Calculated properties

Formula, Space group, System, Method, Remark, Result
metathesis reaction RuH2F3 + AlH3 → RuH3F2 + AlH2F in the gas phase, -, -, r2SCAN-D4//ωB97X-D3(BJ), "not checked against measurements; a species has a lower, rearranged form; a species is a high-lying doublet, not what would really form", reaction enthalpy at 298 K -289.0 kJ/mol
GaN model cluster Ga(OH)F(H2O)-NHGa(OH)2(H2O) at the second transition state of its gallium–nitrogen bond scission by HCl in aqueous medium, -, "3 further explicit waters, etchant at 1 mol/L, its parts already together, a path on which the metal first binds the new group; at this point: Ga-N breaks", B3LYP-D4/C-PCM, -, Ga-N distance (bond to the leaving group) 3.198 Å; magnitude of the imaginary frequency 63 cm-1
gas-phase reaction of YCl3 with (CH3)3CNH2 to form Y((CH3)3CNH)Cl2 by proton transfer and HCl elimination, -, -, collision-limit rate theory on r2SCAN-D4//ωB97X-D3(BJ), "the same calculation in ωB97M-V missed its lab check on rates; no saddle was found, and the real rate may be far lower; the pair may be trapped as a complex", "log10 of an upper bound on the rate constant in cm³ molecule⁻¹ s⁻¹ (100 °C, high-pressure limit) -25.7; log10 of an upper bound on the rate constant in cm³ molecule⁻¹ s⁻¹ (200 °C, high-pressure limit) -22.4; log10 of an upper bound on the rate constant in cm³ molecule⁻¹ s⁻¹ (300 °C, high-pressure limit) -20.2; log10 of an upper bound on the rate constant in cm³ molecule⁻¹ s⁻¹ (400 °C, high-pressure limit) -18.7"
ZrO2 on Al2O3 (both amorphous), -, O atom (bonded to 3 Al at 1.76 to 1.90 Å; 2.8 Å from the defect's centre; 2.7 Å into the amorphous Al2O3 from the interface) at an O vacancy (charge +2; 4.2 Å into the amorphous Al2O3 from the interface) in a stack, r2SCAN ΔSCF on HSE06 geometries, atoms' shifts narrowly missed their lab check; one small model of the interface; includes a wider rearrangement of the stack, core-level O 1s binding-energy shift (relative to the same atom without the defect) 0.93 eV
HfZrO4, Pc, "Al–C complex (Al_Zr–C_O), polar orthorhombic phase, Hf and Zr in alternate (001) planes, charge 0, spin 1/2, on the O site with 1 Hf and 2 Zr at a mean 2.11 Å, about C1 symmetry, nucleus: Hf with 7 O at 2.09 to 2.24 Å, 3.11 Å from the atom with the most spin", PBEsol on HSE06 geometries, the isotropic part lacks core polarization, isotropic ¹⁷⁷Hf hyperfine coupling a 25.5 MHz; axial ¹⁷⁷Hf hyperfine coupling b (A∥ = a + 2b) 1.52 MHz
decomposition of surface-bound CH3CH2I to surface-bound CH2CH2I and H on Ru(0001) with 4.9 coadsorbed I atoms per nm², -, slab area 1.02 × 10⁻¹⁴ cm² per cell, optB88-vdW//rev-vdW-DF2, the same calculation in rev-vdW-DF2 missed its lab check on clean surfaces' barriers, activation barrier from the adsorbed reactant 1.18 eV; energy of the transition state relative to the gas-phase reactant 0.42 eV
amorphous Si3N4 slab bearing 4.3 NH2 and 4.3 NH per square nanometer of surface, -, "loss peak (mostly the symmetric N-H stretch of weakly hydrogen-bonded NH2 bonded to Si) in the infrared difference spectrum (after less before, reacting groups only, field normal to the surface, 20 cm-1 line width) of the step N-H* + SiMe3(NMe2) → N-SiMe3* + HNMe2, computational cell 1.2 nm² in area", r2SCAN+rVV10, "not checked against measurements; one small patch, and a learned potential made the glass; the product may have lower forms", "infrared intensity lost (per cell, as that of one line of the same height) 2.2 km/mol"
AlN, -, "Ge–Mg complex (Ge_Al–Mg_Al), charge 0, atom: N with 1 Ge at 1.83 Å, 2 Al at 1.88 to 1.89 Å and 1 Mg at 2.05 Å, 1.8 Å from the defect", r2SCAN, -, Bader charge of N (ground state) -2.10 e; change in the Bader charge of N (from the perfect crystal) 0.31 e
a-InGaZnO4 at a low density of 4.75 g/cm³, -, "O atom (neighbours Ga at 1.85 Å (which has 5 O), Ga at 1.90 Å (5 O), Ga at 1.91 Å (5 O)), quenched, defect-free, sample ID 5, 1 eV broadening applied, energy calibrant: measured ZnO peak", r2SCAN with a full core hole, such values missed their lab check; a learned potential made the glass, onset of the O K-edge absorption (where the cross-section reaches 0.25 Mb) 532.94 eV; centroid of the O K-edge absorption (over 528 to 548 eV) 539.10 eV; peak energy of the O K-edge absorption (1st of 3 peaks) 534.9 eV; peak energy of the O K-edge absorption (2nd of 3 peaks) 537.0 eV; peak energy of the O K-edge absorption (3rd of 3 peaks) 546.5 eV
"aqueous conversion of [Zr(H3SiO4)2(H2O)6]²⁺ (dodecahedral, singlet, ligand bound by 2 O, protonated at O ×6) to [Zr(H3SiO4)2(H2O)4]²⁺ (octahedral, singlet, ligand bound by 2 O, protonated at O ×6)", -, "balanced by liquid water; ligand, in any protonation state: silicate", LC-ωPBE-D3(BJ)/SMD//B3LYP-D4 with no outer waters, not checked against measurements, standard Gibbs energy change at 25 °C -9.5 kJ/mol
gas-phase formation of PH2SiH2Cl and HCl from SiH2Cl2 and PH3 by protonolysis, -, -, transition-state theory with Eckart tunneling on ωB97M-V//ωB97X-D3(BJ), this method missed its lab check on rates, "log10 of the reaction probability per collision (100 °C, high-pressure limit) -25.8; log10 of the reaction probability per collision (200 °C, high-pressure limit) -21.1; log10 of the reaction probability per collision (300 °C, high-pressure limit) -18.0; log10 of the reaction probability per collision (400 °C, high-pressure limit) -15.8"
"dried amorphous SiO2, with strained, exposed Si and 1.4 free OH per nm²", -, "N atom (bonded to H, C and Si, and to Si of the surface) of intact adsorbed SiH2(NHtBu)2, coverage 0.69 per nm²", PBEsol ΔSCF on r2SCAN+rVV10 geometries, "not checked against measurements; one small patch, and a learned potential made the glass; the surface is metastable, as it has a lower form", "core-level N 1s binding-energy shift (relative to N bonded to H, C and Si in gaseous SiH2(NHtBu)2) 2.30 eV"